1. TiN(111) capped by a complete NH layer occupying the next N layer's sites, reaction N-TiI3* + NH3 → N-TiI2(NH2)* + HI (co-reactant's ligand exchange; following N-H* + TiI4 → N-TiI3* + HI; the grafted Ti is bonded to one N and two NH of the surface), surface supercell of 0.93 nm²: r²SCAN+rVV10 (remark: the reference surface isn't in its lowest form) d_Ti-N (new bond, final state) 1.88 Å, d_H-N (new bond, final state) 1.02 Å